First-principles data

Zr₃SiO (Cmcm, no. 63) by DFT (PBEsol) => B0 167 GPa
Ag3Al (P4/nmm) by DFT (r2SCAN) => B0 102 GPa
CaLaMgWO₆ (Pc, no. 7) by r2SCAN+U => B0 138 GPa
Ca3UN4 (I4/mmm) by DFT (r2SCAN) => B0 125 GPa
Sc2RuSi2 (C2/m) by DFT (r2SCAN) => B0 129 GPa
Cs₂MgF₄ (I4/mmm, no. 139) by r2SCAN+rVV10 => B0 44 GPa
BaSrZnWO₆ (F4̄3m, no. 216) by DFT (r2SCAN) => B0 148 GPa
Tl₂Cu₂Zr₃Se₈ (C2/m, no. 12) by r2SCAN+rVV10 => B0 38 GPa
TbBi₂O₄Br (P4/mmm, no. 123) by DFT (r2SCAN) => B0 75 GPa
K₂ZnGeH(SH)S₃ (P1̄, no. 2) by DFT (r2SCAN) => B0 22 GPa
BiTeSe (C2/m, no. 12) by DFT (r2SCAN) => B0 18 GPa
Dy₂Ru₂Be (Immm, no. 71) by DFT (r2SCAN) => B0 117 GPa